Simulation summary

With B1WC, we obtain for CuGaSiSe₄ [No. 40] (remark: doubtful: it includes the strain energy of another functional's geometry) an energy relative to the I4̄ ordering of 51.90 meV atom⁻¹. Calculations on AgLiIn2Te4 [Aem2] with AM05 (remark: doubtful: it includes the strain energy of another functional's geometry) yield an energy relative to the I4̄ ordering of 29.80 meV atom⁻¹. Calculations on Cd₂SnSiAs₄ [No. 42] with r2SCAN yield an energy relative to the I4̄ ordering of 47.41 meV atom⁻¹. Calculations on MgAg₂SnTe₄ [No. 39] with SCAN (remark: doubtful: it includes the strain energy of another functional's geometry) yield an energy relative to the I4̄ ordering of 4.438 meV atom⁻¹. Calculations on BeAg₂SiS₄ [No. 1] with ωB97X (remark: doubtful: it includes the strain energy of another functional's geometry) yield an energy relative to the I4̄ ordering of 39.88 meV atom⁻¹. With HSE06, we obtain for BeCu2PbTe4 [Fmm2] (remark: doubtful: it includes the strain energy of another functional's geometry) an energy relative to the I4̄ ordering of 4.266 meV atom⁻¹. Calculations on Cu₂CdSnSe₄ [No. 39] with LDA (remark: doubtful: it includes the strain energy of another functional's geometry) yield an energy relative to the I4̄ ordering of 57.19 meV atom⁻¹. Calculations on Li₂ZnGeS₄ [No. 42] with SevenNet-l3i5+D3(BJ) (machine-learned potential) yield an energy relative to the I4̄ ordering of 12.86 meV atom⁻¹. With HSE06, we obtain for Cu₂ZnGeS₄ [No. 40] (remark: doubtful: it includes the strain energy of another functional's geometry) an energy relative to the I4̄ ordering of 10.05 meV atom⁻¹. Calculations on Cu₂ZnGeTe₄ [No. 39] with r2SCAN yield an energy relative to the I4̄ ordering of 49.74 meV atom⁻¹. With mBEEF, we obtain for AgCuHgGeSe4 [Ama2] (remark: doubtful: it includes the strain energy of another functional's geometry) an energy relative to the I4̄ ordering of 79.70 meV atom⁻¹. Calculations on AgLiWO₄ [No. 5] (C2 site ordering) with PBEsol yield an energy relative to the I4̄ ordering of 258.4 meV atom⁻¹.